First-principles data

Formula; Case; Method; Remark; Vertical level above valence band of amorphous Al2O3 (charge +1 to 0) [eV]; Relaxation energy after the vertical transition (charge +1 to 0) [eV]; Vertical level above valence band of amorphous Al2O3 (charge 0 to +1) [eV]; Relaxation energy after the vertical transition (charge 0 to +1) [eV]; Mass-weighted displacement ΔQ between the charge states (+1/0) [amu^½ Å]
vacant O site near the boundary between non-crystalline Al₂O₃ and non-crystalline SiO₂; 4.4 Å into the amorphous Al2O3 from interface 1, at a site bonded to 3 Al; HSE06 hybrid DFT; "one site in one model; a metastable level; includes a wider rearrangement of the stack; this method missed its lab check; includes rebonding"; 5.43; 1.99; 0.68; 2.75; 19.2